formula & space group & theory & lowest optical phonon at the zone centre (negative if imaginary) [cm⁻¹] \\
\hline
ordered Mg$_{0.4}$Cd$_{0.2}$Hg$_{0.2}$Zn$_{0.2}$Te & Cm & PBEsol & 25.54 \\